Calculated properties

LDA predicts that a slab cut parallel to the (0001) plane of technetium (thickness ≈ 9 Å) has a WF of 5.0 eV.

PBE predicts that TiPdSi2 (P21/m) (remark: doubtful: the average over energy may be far from the value at the Fermi level itself, and can even change the other way) has a density of states N(E) averaged over approximately EF ± 0.4 eV of 0.412 states/eV per atom.

PBE+D3 predicts that substitutional calcium on the magnesium site (Ca(Mg)) in dolomite-type Mg0.5Cd0.5CO3 (1 out of 4) has a theoretical widest band gap in the vicinity of the Fermi level of 3.650 eV and a theoretical energy of the lowest unoccupied state relative to the highest occupied state of 3.650 eV.

HSEsol gives a 2D form of BiSbTe3 (R3m) (2-layer stack) (remark: doubtful) an ionisation energy of 5.4 eV.

PBE+D3(BJ) gives ordered PtSSe0.5Te0.5 (Pm) a lattice parameter along the a axis of 4.941 angstrom, a lattice parameter b of 3.723 angstrom and a unit-cell edge length c of 6.479 angstrom.

r2SCAN predicts that a slab cut parallel to the (100) plane of PdNiGeSi (thickness t ≈ 8 Å (ordered-cell indices), Pt substitution at the outermost Ge sites) has a WF of 4.9 eV.

MS2 predicts that titanium(III) nitride (P-6m2) has a net magnetic moment μ of 0.3 μ_B/atom.

rev-vdW-DF2 predicts that a sheet of Sn3V2O8 (C2) (1 layer) has a cleaving energy of 0.3 J/m².

PBE gives a neutral sodium antisite on the rubidium site (Na(Rb)) in ordered Rb0.5Na0.5HO (Pm) (calculated in a cell of 48 atoms) an average outward relaxation of the first-neighbor shell around the defect of -0.188 angstrom and a maximum host-atom displacement Δr_max of 1.070 angstrom.

PBEsol predicts that a (001)-oriented Cd2P3I surface (C2/c) (3.7 Å thick film) has a γ_surf of 0.4 J/m².

HSEsol gives a (110)-oriented zincblende indium monophosphide surface (F-43m) (10.5 Å thick film) an EA of 3.9 eV. Measurements on it find an electron affinity of 4.38 eV (single crystal, (110) face, photoelectric threshold minus gap).

AM05 predicts that substitutional tin on the arsenic site (Sn(As)) in ordered AlSb0.5As0.5 (P-4m2) (1 out of 8) has a theoretical widest band gap in the vicinity of the Fermi level of 0.524 eV and a theoretical energy of the lowest unoccupied state relative to the highest occupied state of 0.000 eV.

r2SCAN gives substitutional hydrogen on the nitrogen site (H(N)) in Ta2CN (Pmma) (1 out of 8) a lattice parameter along the a axis of 5.788 angstrom, a lattice parameter b of 3.002 angstrom, a unit-cell edge length c of 5.183 angstrom, a ⟨d⟩ from the doped site to its 6 NNs of 2.323 angstrom and a ΔV_atom/V_atom of 0.198 %.

PBE+D3(BJ) predicts that ordered In0.25Ga0.75Se0.25S0.75 (P3m1) has a lattice parameter along the a axis of 3.711 angstrom and a unit-cell edge length c of 15.79 angstrom.

HSE06@PBE predicts that a (100)-oriented CdZn2S3 surface (I-4m2) (3.9 Å thick film) has an ionisation energy of 6.7 eV.

PW91 gives the (001) surface plane of karrooite (magnesium dititanate) (Cmcm) (10.0 Å thick film) (remark: doubtful: it includes the strain energy of another functional's geometry) a γ_surf of 1.1 J/m².

PBE predicts that chalcopyrite copper indium disulfide (I-42d) has a lattice parameter along the a axis of 5.578 angstrom, a unit-cell edge length c of 11.24 angstrom, a theoretical density of 4.607 g/cc, an average nearest-neighbor distance of 2.378 angstrom and a shortest interatomic distance of 2.331 angstrom. As measured, it has a = 5.52 Å (298 K) and a density of 4.75 g/cm³ (chalcopyrite).

r2SCAN predicts that a neutral indium antisite on the scandium site (In(Sc)) (site 1 of 2) in ordered Sc0.4In0.4Ga0.2N (Cm) (30-atom cell, μi = μi(pure element)) has an E_form of 4.5 eV.

PBE gives a (001)-oriented In2B surface (Pnnm) (5.7 Å thick film) a WF of 3.9 eV.

LDA predicts that indium(II) telluride (P63/mmc) (remark: doubtful) has an average electron speed at the Fermi level of 7.043 10⁵ m/s.

PET-OMAD-S (machine-learned potential) predicts that SnSi2Ge3 (Pmn21) has a polycrystalline shear modulus in the Voigt-Reuss-Hill approximation of 35.60 GPa, a Young's modulus E in the Hill approximation of 90.37 GPa, a νH of 0.269, an empirically predicted hardness HV of 5.376 GPa, a longitudinal sound speed in the polycrystalline material of 4.924 km s⁻¹ and a vt (polycrystal) of 2.767 km s⁻¹.

LDA gives rhombohedral boron nitride an electron effective mass m* of 0.49 m0.

PBE gives a (110)-oriented LaSO surface (Cmce) (10.7 Å thick film) an ionisation energy of 3.5 eV.

r2SCAN+rVV10 gives HfZr7C5N3 (Cm) a density of states N(E) averaged over approximately EF ± 0.4 eV of 0.212 states/eV per atom.